Calculated properties

SiO2/Si(111) (model 2), Si atom (bonded to 3 Si at 2.36 to 2.37 Å; 0.0 Å from the defect's centre; 0.6 Å into the Si from the interface) at a Si dangling bond (backed by three Si, a centre of the Pb family) (charge -1; 0.6 Å into the Si from the interface) in a stack by PBEsol ΔSCF on HSE06 geometries (remark: atoms' shifts narrowly missed their lab check; one small model of the interface; the frozen core made Si's shifts 12% too large in test molecules) → silicon 2p core-electron binding energy relative to its average inside the Si with the defect absent -1.32 eV, Si 2p initial-state shift with respect to the average binding energy in the interior of the silicon without the defect -1.31 eV, final-state component of the Si 2p CLS (vs. defect-free Si interior average) -0.01 eV